Simulation summary

| crystal | case | theory | remark | energy of the conduction-band valley on the Γ→Z line at 0.21 of its length relative to the CB minimum, undoped host [eV] | change upon doping in the energy offset from the CBM of the conduction valley at fractional position 0.21 on the path from Γ to Z [eV] | R electron valley energy relative to the conduction band bottom in the undoped host [eV] | doping-induced change in the separation of the R conduction valley from the CB minimum [eV] |
|---|---|---|---|---|---|---|---|
| Si-doped InAlP2 (P-4m2, 6.25% of Al sites substituted, 6.8×10²⁰ cm⁻³) | atomically ordered alloy, neutral dopants on a regular lattice, r2SCAN cell of the dopant-free crystal, SOC off | LAK on r²SCAN geometries | not checked against measurements | 0.137 | -0.054 | 0.323 | -0.019 |